| Compound | Case | Functional | Binding energy of the complex ((Vac_O–H_i)³⁺ formed from Vac_O²⁺ + H_i⁺, > 0 is attractive) [eV] | Binding energy of the complex ((Vac_O–H_i)⁻ formed from Vac_O⁰ + H_i⁻, > 0 is attractive) [eV] | Binding energy of the complex ((Vac_O–H_i)²⁻ formed from Vac_O⁻ + H_i⁻, > 0 is attractive) [eV] |
|---|---|---|---|---|---|
| monoclinic HfO2 | O vacancy defect next to an interstitial H atom (Vac_O–H_i) | r²SCAN | -0.24 | 0.77 | 0.67 |